Simulation summary

thallium copper zirconium sulfide (Tl2Cu2ZrS4) (space group C2/m) by PBEsol -> B0 53 GPa
Ag-Cu compound Ag8Cu (space group P-31m) by SevenNet-l3i5 (machine-learned potential) -> B0 98 GPa
Ba-Ag compound Ba5Ag (space group P4/mmm) by MACE-MPA-0 (machine-learned potential) -> B0 12 GPa
V16ON (space group Cmmm) by r²SCAN -> B0 213 GPa
beryllium silver tin sulfide (BeAg2SnS4) (space group I-4) by PBEsol -> B0 71 GPa
AlCs2HF4 (space group P4/mmm) by LDA -> B0 37 GPa
Cd2Si2SbPAs2 (space group C2) by HSE06 -> B0 67 GPa
TiPt2 (space group Immm) by MEAM (force field) -> B0 237 GPa
barium strontium aluminum oxide (Ba2SrAlO) (space group P4/mmm) by MACE-MPA-0 (machine-learned potential) -> B0 35 GPa
Ba-Cu-Sn compound BaCuSn (space group P4/nmm) by PBEsol -> B0 35 GPa
Zn4Se3Te (space group I-42m) by Stillinger-Weber (force field) -> B0 72 GPa
Rh-Co-Ru-Ni compound Rh2CoRu5Ni4 (space group Cm) by SevenNet-0 (machine-learned potential) -> B0 238 GPa
La2Pt2Ga3Ge3 (space group C2) by SevenNet-l3i5 (machine-learned potential) -> B0 94 GPa
chromium cobalt boride (Cr2CoB2) (space group P4/mbm) by PBEsol -> B0 321 GPa
V-Cr-Ru compound V4Cr3Ru (space group Pmmm) by SevenNet-l3i5 (machine-learned potential) -> B0 235 GPa
Ti-Co-Zn compound Ti5Co6Zn (space group Immm) by PET-OMat-S (machine-learned potential) -> B0 153 GPa
AgScSrSSe2 (space group Cmcm) by r²SCAN -> B0 57 GPa
Zr5HfC3O2 (space group Cm) by MACE-MPA-0 (machine-learned potential) -> B0 184 GPa
calcium manganese rhenium oxide (Ca2Mn3ReO16) (space group Cm) by PET-OMAD-S+D3(BJ) (machine-learned potential) -> B0 22 GPa
Mn-Rh-In compound MnRh6In5 (space group Cmmm) by PET-OMat-S (machine-learned potential) -> B0 149 GPa
Mg-Zr-Sc-Ru compound MgZr2ScRu2 (space group I4mm) by PET-MAD-S 1.6 (machine-learned potential) -> B0 93 GPa
Al2Ga4PSb4As (space group P1) by PET-OMat-S (machine-learned potential) -> B0 51 GPa
MgMnIn4S8 (space group R3m) by PET-OMat-S (machine-learned potential) -> B0 63 GPa
Nb-Mo-Co compound Nb3MoCo8 (space group P3m1) by PBEsol -> B0 254 GPa
Ni4PdIrGe4Si2 (space group I4mm) by MACE-MPA-0 (machine-learned potential) -> B0 126 GPa
thallium manganese tin chloride (Tl2MnSnCl6) (space group R-3) by PBEsol (remark: not the ground state) -> B0 28 GPa
AlGa2N2P (space group P63mc) by HSE06 -> B0 143 GPa
Pb2SiGeO6 (space group Fm-3m) by vdW-DF -> B0 141 GPa
Sn2CdPbTeSe3 (space group Pmmm) by PBEsol -> B0 56 GPa
calcium rhodium phosphide (CaRhP) (space group I41md) by PBEsol -> B0 110 GPa
Nb-W-Mo compound Nb3W3Mo2 (space group Immm) by PBEsol -> B0 260 GPa
Cs2LiAlH6 (space group Fm-3m) by SevenNet-0+D3(BJ) (machine-learned potential) -> B0 27 GPa